Calculated properties

YAg<sub>2</sub>GaH<sub>8</sub> (space group I-4) by GGA-PBEsol → atomic volume 10.0 Å³/atom
PbSc<sub>2</sub>B<sub>2</sub>S<sub>7</sub> (space group R32) by GGA-PBE → E<sub>f</sub> -0.87 eV atom⁻¹